Crystal & System & Theory & Mean Al-Ru bond length between added atoms and substrate [Å] & Average length of the Ru–Ru bonds joining the added atoms to the substrate [Å] \\
\hline
CsCl-type RuAl(110) with one adsorbed Ru atom per cell & 101 Å² surface cell & r2SCAN & 2.60 & 2.30 \\